{"compound": "(101)-oriented Al2AcLaO6 surface", "space_group": "P4/mmm, no. 123", "system": "alternative termination", "method": "DFT-r2SCAN", "specific surface energy [J/m2]": 2.83}
{"compound": "(10-12)-oriented Mo3Al2N6 surface", "space_group": "P63/mcm, no. 193", "method": "r2SCAN+rVV10", "specific surface energy [J/m2]": 3.08}